Simulation summary

## NaMnZnIn14As16 in C2
r2SCAN results
bulk modulus: 56 GPa

## (001)-oriented Ba$_2$Ac$_2$GeSe$_2$S surface in Pmma
r2SCAN results
work function: 2.20 eV

## (100)-oriented Na$_2$Bi$_2$HfTi$_2$O$_{10}$ surface in P2$_1$/c, against: CdTe
r2SCAN+rVV10 results
semilocal ionisation energy: 4.99 eV
semilocal electron affinity: 2.22 eV

## (0001)-oriented Fe$_2$Co$_3$Ga surface in P$\bar{3}$m1
r2SCAN results
surface energy: 2.63 J/m2

## BeSi$_{12}$N$_{16}$ in P1
r2SCAN results
volume: 10.1 Å³/atom

## Hf$_4$ReZn$_3$ in Pmmm
PBEsol results
bulk modulus: 141 GPa

## Li5Ba6Cu5CdGe4Si2S24 in P1
r2SCAN results
density: 3.73 g/cm³
cohesive energy: 4.14 eV/atom

## YWN3 in Pnma, (100) surface
r2SCAN results
ionization energy: 5.92 eV

## Ni$_2$Pd$_5$O$_{12}$ in P2/m
r2SCAN+U results
mean surface energy of the equilibrium shape: 0.86 J/m²
share of the equilibrium shape on its main form of face: 49 %
flatness of the equilibrium shape: 3.02
elongation of the equilibrium shape: 1.06
formation energy of a 5 nm particle: -0.550 eV per atom

## Sc$_9$Al in P$\bar{6}$m2
r2SCAN results
remark: the magnetic order is undecided
net moment: 0.59 μB/atom

## Co$_5$O$_6$(OH)$_4$ in Pnma
r2SCAN+U results
net moment: 0.00 μB/atom

## RuTaO$_4$ in Cmmm
r2SCAN results
energy of formation: -2.15 eV/atom

## CaPbW2O8 in I-4
HSE06 results
calculated band gap: 4.58 eV

## (101)-oriented Zn$_{15}$Hf$_{16}$OsO$_{48}$ surface in P1
r2SCAN results
remark: perhaps lowered by a distortion
surface energy: 1.57 J/m2

## (11$\bar{2}$2)-oriented Zr$_7$Mo$_5$C$_{12}$ surface in P$\bar{6}$2m
r2SCAN results
surface energy: 2.43 J/m2

## Li$_4$TiO$_4$ in Cmcm
r2SCAN+rVV10 results
shear modulus: 46 GPa
Young's modulus: 117 GPa